Ru3Al [Fm-3m]; MACE-MPA-0 (machine-learned potential); frequency of the lowest Γ-point optical mode (negative values denote imaginary frequencies): 73.34 1/cm
K3Au3P2 [R-3m]; MACE-MPA-0 (machine-learned potential) (remark: doubtful: it relaxed to a cell whose proportions differ from the given one's by over 8%); frequency of the lowest Γ-point optical mode (negative values denote imaginary frequencies): 18.28 1/cm
ordered Sr0.25Ca0.75AuP [C2/m]; DFT (PBEsol); average volume per atom: 20.8 Å³/atom
ordered TiSi0.5Ge0.5 [Cmmm]; HSE06 hybrid DFT; computed VBM–CBM gap: 0.00 eV
PtSnSeS2 [C2/m]; rVV10 (remark: without LO-TO splitting); highest phonon wavenumber at q = 0 (without LO–TO splitting): 346 1/cm
NaHgI3 [C2/m]; PBE0-1/3; computed VBM–CBM gap: 3.70 eV
MgHg5Se4Te2 [P3m1], -2% biaxial strain in the (0001) plane; DFT (PBEsol); frequency of the lowest Γ-point optical mode (negative values denote imaginary frequencies): 13.77 1/cm
Ca2Al2O5 [Fmmm]; DFT (PBEsol); average volume per atom: 11.3 Å³/atom
NbGa [Cmcm], -0.5% biaxial strain in the (010) plane; DFT (PBEsol); average Fermi velocity: 4.551 10⁵ m/s; total energy per atom referenced to zero strain: 0.850 meV atom⁻¹; average in-plane stress (tensile positive): -1.697 GPa
MnCoPtNi [Pmmm], +1.5% biaxial strain in the (001) plane; optB86b-vdW; average volume per atom: 12.3 Å³/atom
Cu2GaSi [P4/mmm]; r2SCAN meta-GGA; average volume per atom: 13.1 Å³/atom
ordered CuAl0.5Ga0.5S2 [I-4]; RS-DDH+SOC; computed minimum vertical band gap: 2.582 eV
VTe2 [R3m]; r2SCAN+rVV10; frequency of the lowest Γ-point optical mode (negative values denote imaginary frequencies): 92.79 1/cm
Y2SnAlC [P4/mmm]; r2SCAN meta-GGA; enthalpy of formation: -0.61 eV/atom
KPH2 [Imm2]; GW (G0W0 from r2SCAN); computed VBM–CBM gap: 4.29 eV
InAl2NAs2 [P3m1], -1.5% biaxial strain in the (0001) plane, other dimensions held; r2SCAN meta-GGA; total energy per atom referenced to zero strain: 6.305 meV atom⁻¹; average in-plane stress (tensile positive): -3.363 GPa
NiRu [P4/mmm], on the lattice of NiPt; TPSS; total magnetic moment per atom: 0.00 Bohr magnetons per atom
CaInVF6 [P312], -2.25% uniaxial strain along [0001], other dimensions held; HSE06 hybrid DFT; average nearest-neighbor distance: 2.075 Å; distance from calcium to the closest atom in its first coordination shell: 2.265 Å; longest Ca–X distance (X = first-shell neighbor): 2.265 Å
PdPtSi2 [Pmc2_1]; HSE06 hybrid DFT; computed VBM–CBM gap: 0.00 eV
MgCu5 [P-62m]; r2SCAN meta-GGA; density of states within about 0.2 eV of the Fermi energy: 0.287 states/eV per atom; intraband plasma frequency ωp (isotropic average): 8.101 eV; intraband plasma energy for polarisation parallel to the basal plane: 7.589 eV; ωp ∥ c: 9.038 eV; direction-averaged ρλ: 8.017 10⁻¹⁶ Ω m²; ρλ perpendicular to the c-axis: 8.917 10⁻¹⁶ Ω m²
ordered GeS0.5Se0.5Te [C2]; DFT (PBEsol); enthalpy of formation: -0.11 eV/atom
Ta2GaC [R-3m]; PET-MAD-S 1.6 (machine-learned potential); elastic tensor component C44: 52.18 GPa; Poisson's ratio (Voigt–Reuss–Hill average): 0.331; longitudinal wave speed cL in a polycrystal: 4.440 km s⁻¹; transverse elastic wave velocity in the polycrystal: 2.232 km s⁻¹; θD^el: 307.9 K
Ti4ZnCoN2 [Amm2], -1.2% biaxial strain in the (010) plane; PET-OMat-S (machine-learned potential) (remark: without LO-TO splitting); highest phonon wavenumber at q = 0 (without LO–TO splitting): 600 1/cm
solid hydrogen peroxide (HO) [P41212], at 2 GPa; HSE06+D3; computed VBM–CBM gap: 7.33 eV